First-principles data

Task: estimate the optB88-vdW//rev-vdW-DF2 result for the reaction CHCHCH* → C2H2* + CH* on Si-terminated MnP-type RhSi(011) (axes b < a < c) (remark: not checked against measurements).
Answer: ΔEr (each adsorbed species calculated separately) 1.29 eV